* Mg0.125Zn0.875SiN2 [Pna21], random alloy: DFT-HSE06 calculated band-gap energy (incl. SOC) 4.91 eV, calculated smallest direct gap 5.33 eV, calculated bandgap bowing coefficient b 0.28 eV
* beta-wolfram, Mo as a dilute alloying solute: DFT-r2SCAN (remark: it replaces W) dissolution energy from the elemental solute 0.08 eV, volume difference relative to the pure host -0.2 Å³ per solute atom
* monoclinic RbZn$_4$(BO$_3$)$_3$ [P2/c]: r2SCAN with HSE06 band edges (remark: only lower bounds) p-type doping limit above the VBM 0.79 eV, depth of the n-type pinning level below E$_C$ 0.22 eV
* monoclinic C$_6$H$_4$Ag$_2$N$_4$ [P2$_1$/c]: DFT-HSE06 calculated band gap energy E$_g$ of the free-standing monolayer 4.38 eV
* monoclinic C$_4$H$_3$KN$_2$O$_4$ [C2/c], (010) surface plane, O termination above H, from the bulk band edges: r2SCAN+rVV10 electron affinity χ 2.8 eV
* orthorhombic Mg$_2$InPN$_4$ [Pmn2$_1$], N$_{\mathrm{i}}$, host decomposition products as atomic reservoirs: r2SCAN with HSE06 band edges formation energy for E$_F$ in the middle of the band gap 3.26 eV
* Ba5Sb3 [P63/mcm], (10-11) surface, ending in half a plane of Ba over Sb, Ba, BaSb, Ba, Sb, 2 Ba and Sb, from the bulk band edges: r2SCAN+rVV10 electron affinity χ 2.6 eV
* HfSe$_{0.333}$S$_{2.667}$ [P2$_1$/m], random substitutional alloy: r2SCAN+rVV10 mixing enthalpy 3.0 meV per atom, symmetric Margules parameter W 0.040 eV per shared site, density 5.79 g cm⁻³, volume in excess of the Vegard's law prediction 0.2 %
* 2H-tungsten(IV) selenide [P6$_3$/mmc], H$_{\mathrm{i}}$–V$_{\mathrm{W}}$ center: DFT-r2SCAN (+/0) thermodynamic transition level above the valence band edge -0.15 eV, (0/−) thermodynamic transition level above the valence band edge 0.21 eV, (−/2−) thermodynamic transition level above the valence band edge 0.79 eV
* cubic barium difluoride [Fm$\bar{3}$m], La$_{\mathrm{Ba}}$: r2SCAN with HSE06 band edges (remark: further charges may be stable) number of unpaired electrons in the +1 charge state 0.00, number of unpaired electrons in the 0 charge state 1
* Fe7(PO4)6 [P-1], (01-1) surface, ending in O (out of FeO) over half a plane of O, Fe (out of FeO) and PO2, from the bulk band edges: r2SCAN+U ionization potential (IP) 6.3 eV
* zinc-blende SiGe [F-43m], P on Si's site next to a vacancy of Si, an ordered alloy: DFT-HSE06 (remark: P_Si–v_Si can rearrange into a lower defect; P_Si(+1) can rearrange into a lower defect) binding energy E$_b$ (positive = bound) for P$_{\mathrm{Si}}$[+] + V$_{\mathrm{Si}}$[−] ⇌ (P$_{\mathrm{Si}}$-V$_{\mathrm{Si}}$)[0] 0.44 eV
* orthorhombic Cd$_2$ZnSe$_2$S [Cmc2$_1$], V$_{\mathrm{Cd}}$: r2SCAN+rVV10 with HSE06 band edges (remark: further charges may be stable) number of unpaired electrons in the +2 charge state 0.00, number of unpaired electrons in the 0 charge state 0.00, number of unpaired electrons in the -1 charge state 1, number of unpaired electrons in the -2 charge state 0.00
* tetragonal Ba$_2$GeSb$_4$S$_{10}$ [P4$_2$/mbc], V$_{\mathrm{Sb}}$, Wyckoff position 8h (0.13, 0.41, 0): r2SCAN+rVV10 with HSE06 band edges (remark: further charges may be stable) photoluminescence linewidth at 300 K for recombination of a conduction-band electron with the defect in charge state 0 0.45 eV
* rhombohedral HgCd$_4$Se$_5$ [R3m], (01$\bar{1}$20) surface plane, HgCd$_4$Se$_5$ termination above HgCd$_4$Se$_5$, from the bulk band edges: DFT-HSE06 electron affinity χ 5.1 eV
* WZ gallium monoarsenide, V$_{\mathrm{As}}$, at the chemical potential limit most favorable to the defect: r2SCAN with HSE06 band edges (remark: further charges may be stable) formation energy (charge +2, Fermi level at VBM) 2.52 eV, formation energy (charge +1, Fermi level at VBM) 2.20 eV, formation energy (charge 0, Fermi level at VBM) 2.85 eV, formation energy (charge -1, Fermi level at VBM) 3.38 eV, formation energy (charge -2, Fermi level at VBM) 4.32 eV, formation energy (charge -3, Fermi level at VBM) 4.97 eV